First-principles data

crystal & space group & system & method & result \\
\hline
olivine-type Mg2SiSe4 & - & (1 0 0) slab & r2SCAN+rVV10 & surface energy 0.45 J m-2 \\
MgHg8Zn7O16 & C2/m & - & r2SCANh & calculated bandgap 2.13 eV \\
tetragonal La2AgIn8 & #123 & (1 1 3) slab & r2SCAN meta-GGA & surface energy 0.68 J m-2 \\
TiW7 & Im-3m & - & DFT (PBEsol) & area-weighted mean surface energy from the Wulff construction 3.58 J m-2; flatness of the Wulff polyhedron 1; Wulff shape elongation 1; particle sphericity from the Wulff construction 0.96; nanoparticle formation energy (size 5 nm) 0.363 eV atom⁻¹ \\